* tetragonal MoLa2O6 (space group I-42m, no. 121), Mo 3d core level, reference: molybdenum, in space group 229: r²SCAN binding energy relative to the valence band maximum 229.73 eV, chemical shift of the core level 1.83 eV, initial-state shift -0.20 eV, screening correction to the initial-state core-level shift 2.03 eV
* SrY2O4 (space group Pnma), Sr 3d5/2 core level: HSE06 binding energy relative to the valence band maximum 129.61 eV
* orthorhombic magnesium germanium nitride (space group Pna2_1, no. 33), Mg 2p3/2 core level: HSE06 binding energy relative to the valence band maximum 47.33 eV
* orthorhombic MoMg3N4 (space group Pmn2_1, no. 31), Mg 2p3/2 core level: HSE06 binding energy relative to the valence band maximum 47.31 eV
* grossite (calcium dialuminate), Al 2p3/2 core level: HSE06 binding energy relative to the valence band maximum 71.01 eV
* trigonal HgO (mercuric oxide) (space group P3_221, no. 154), Hg 4f core level, reference: mercury, in space group 166: r²SCAN binding energy relative to the valence band maximum 98.94 eV, chemical shift of the core level -0.96 eV, initial-state shift -1.88 eV, screening correction to the initial-state core-level shift 0.92 eV
* WO3 (space group Pm-3m), O 1s core level, reference: IrO2, in space group 136: r²SCAN binding energy relative to the valence band maximum 528.04 eV, chemical shift of the core level -1.96 eV, initial-state shift -2.82 eV, screening correction to the initial-state core-level shift 0.87 eV
* monoclinic Ca3Si2O7 (tricalcium disilicate) (space group P2_1/c, no. 14), Si 2p3/2 core level: HSE06 binding energy relative to the valence band maximum 98.23 eV
* γ-indium monoselenide (space group R3m, no. 160), In 3d5/2 core level: HSE06 binding energy relative to the valence band maximum 441.74 eV
* stannite HgCu2SiTe4 (space group I-42m, no. 121), Cu 2p core level, reference: copper, in space group 225: r²SCAN binding energy relative to the valence band maximum 932.73 eV, chemical shift of the core level 0.03 eV, initial-state shift -0.81 eV, screening correction to the initial-state core-level shift 0.84 eV
* corundum-type In2O3 (space group R-3c), O 1s core level, reference: IrO2, in space group 136: r²SCAN binding energy relative to the valence band maximum 527.72 eV, chemical shift of the core level -2.28 eV, initial-state shift -3.56 eV, screening correction to the initial-state core-level shift 1.29 eV
* rhombohedral AlGaO3 (space group R32, no. 155), Al 2p core level, reference: aluminium, in space group 225: r²SCAN binding energy relative to the valence band maximum 71.90 eV, chemical shift of the core level -0.80 eV, initial-state shift -3.12 eV, screening correction to the initial-state core-level shift 2.32 eV